DFT results

perovskite-phase SrTiO3 with Zr occupying 5 of the Ti sites in 8 formula units, one quasi-random cell, stress-free, space group P1, pseudocubic axes a ≤ b ≤ c by DFT-LDA (remark: the same calculation in r2SCAN+rVV10 missed its lab check; the cell is polar, so this may be a frozen ferroelectric's response; omits the quantum motion that keeps real SrTiO3 non-polar) => soft-mode share of the ionic permittivity along a 0.12
rock-salt MgO with 2 Be for Mg in 16 formula units, one quasi-random cell, (001) film clamped to the lattice of TiN, space group P1, pseudocubic axes a ≤ b by r2SCAN+rVV10 (remark: this method missed its lab check; r2SCAN+rVV10 missed a lab check of how strain shifts anatase's soft mode) => soft-mode share of the ionic permittivity along a 0.15, soft-mode share of the ionic permittivity along c 0.20